DFT results

When Ti4C2GeZn (P-6m2) is calculated with PBEsol, the V/N is 13.2 Å^3/atom. When Ga2 N1 P1 (P4/mmm, no. 123) (-1.2% (001) biaxial strain) is calculated with PET-OMAD-S (machine-learned potential), the strain energy per atom is 3.339 meV per atom and the mean in-plane normal stress in the tension-positive convention is -3.477 GPa. When Li1 Te2 V1 (P6_3/mmc, no. 194) (+2% (0001) biaxial strain) is calculated with BEEF-vdW (remark: doubtful: the result may have an error that comes from the set-up or the analysis; without LO-TO splitting), the highest-frequency Γ mode without LO–TO splitting is 422 cm-1. We ran PBEsol on Ta2Mo (Fmmm) and found that its V/N is 16.8 Å^3/atom.